Calculated properties

Compound & Symmetry & Case & Method & Remark & Ta 4f XPS chemical shift vs. Ta on the Zr site (q = +1) [eV] \\
\hline
monoclinic ZrO2 & P21/c & Ge on Zr's site next to Ta on Zr's site, charge -1, atom: Ta with 7 O at 1.96 to 2.27 Å, part of the defect & PBEsol ΔSCF on r2SCAN geometries & such values missed their lab check, which had only other elements; the frozen core may make Ta's shifts 10 to 20% too large & -0.68 \\